1. MgHf2Ni9 (space group R-3m), (10-11) surface: DFT (r2SCAN) work function 4.07 eV
2. C14 YMg2, (11-20) surface: DFT (r2SCAN) work function 3.63 eV
3. VRh (space group Cmmm), (110) surface: DFT (r2SCAN) work function 4.71 eV
4. Zr5Sn3P (space group P63/mcm), (11-20) surface: DFT (r2SCAN) work function 4.17 eV
5. ordered Ta0.2Nb0.8C (space group Immm), (103) surface: DFT (r2SCAN) work function 3.68 eV
6. SrNi2As2 (space group I4/mmm), (103) surface, spin polarisation off: r²SCAN+rVV10 work function 3.82 eV
7. TiCuGe (space group Pnma), (112) surface: DFT (r2SCAN) work function 4.55 eV
8. La3Al (space group Pm-3m), (110) surface: DFT (r2SCAN) work function 2.74 eV